Computed values

water-induced Si–H scission in the Si model cluster Si(SiH$_{3}$)$_{3}$-H under aqueous conditions, no additional explicit H2O molecules, 1 mol/L etchant, direct route without an adduct / ωB97M-V/SMD//B3LYP-D4 (remark: this method missed its lab check) / E$_{elec}$(RC) rel. to isolated reactants: -9.4 kJ mol⁻¹ / electronic energy of the transition state relative to the separated reactants (Si-O forms, Si-H breaks and H transfer): 170.4 kJ/mol / relative electronic energy of the product complex (separated reactants set to zero): -28.0 kJ mol⁻¹
rupture of the Sc–O linkage of Sc(OH)$_{2}$(H$_{2}$O)–OSi(OH)$_{3}$ (a molecular model of scandium silicate) on reaction with HCl in water, 3 additional explicit water molecules, 1 M preassociated etchant, incoming ligand binds to the metal first / ωB97M-V/SMD//B3LYP-D4 (remark: this method missed its lab check; includes the metal's uptake of water; the metal may hold too few waters; forms with a further bridge, which can be much lower, were left out) / E$_{elec}$(RC) rel. to isolated reactants: -178.4 kJ mol⁻¹ / electronic energy of the first transition state (Sc-Cl bond formation) relative to the separated reactants: -145.4 kJ mol⁻¹ / ΔE$_{elec}$(separated reactants → IM1, bond unbroken, new metal-bound group other than H2O): -177.0 kJ mol⁻¹ / second-step (2 H transfers) transition-state electronic energy relative to the reactants at infinite separation: -120.0 kJ mol⁻¹ / electronic energy of IM2 (uncleaved, with a new non-water group attached to the metal) relative to the sum of the isolated reactant energies: -144.6 kJ mol⁻¹ / TS3 electronic energy (Sc-O bond breaks, vs. free reactants): -120.4 kJ mol⁻¹